Calculated properties

formula  space group  case  method  result
MgLa2TiO6  R-3  -  DFT (PBEsol)  wavenumber of the lowest-lying optical phonon at the Brillouin zone centre (negative if imaginary) -50.09 1/cm; average ε$_∞$ 5.270; zero-frequency electronic refractive index (directional average) 2.296; optical anisotropy Δn (n$_e$ − n$_o$) -0.072
tetragonal PtNiAl$_2$  P4/mmm  +2.25% shear deformation between [010] and [001]  CHGNet 0.3.0 (machine-learned potential)  wavenumber of the lowest-lying optical phonon at the Brillouin zone centre (negative if imaginary) 86.80 1/cm